## Hg3As2I2 in #12, under 3 GPa
MACE-MPA-0+D3(BJ) (machine-learned potential) results
volume: 27.9 Å³ per atom

## MgScPtZn in #216
HISS results
volume: 17.1 Å³ per atom